At the PBE level, the (100) surface of Nb2AsP (Imm2) (5.1 Å film) shows a work function of 4.6 eV. According to r2SCAN+rVV10, the (110) surface of AuAgZn2 (Fm-3m) (4.4 Å film) has a work function of 4.5 eV. At the PBEsol level, InVC2(10-10) (#186) (11.8 Å film) shows a work function of 4.9 eV. At the r2SCAN level, a two-dimensional structure of Mn2SbPSe6 (#146) (1 layer) shows a work function of 5.4 eV. According to PBE, trigonal BaSi2(11-20) (8.2 Å film) has a work function of 3.1 eV. At the rVV10 level, MoRu(11-20) (#187) (9.6 Å film) shows a work function of 4.6 eV. At the PBEsol level, MoSi2-type Ti2Zn(001) (#139) (5.4 Å film) shows a work function of 4.1 eV. At the WC level, a (100) surface slab of Te (about 11 Å thick, with Se for the outermost Te) (remark: doubtful) shows a work function of 5.0 eV. At the PBE level, LiRuGa2(110) (#225) (8.6 Å film) shows a work function of 4.2 eV. According to PBEsol, CoNiSi2(001) (#4) (4.4 Å film) has a work function of 4.8 eV. At the PBE level, PtSeTe(11-20) (#156) (9.8 Å film) shows a work function of 4.6 eV. At the PBE level, HfTi4N5(001) (#87) (4.3 Å film) shows a work function of 2.5 eV.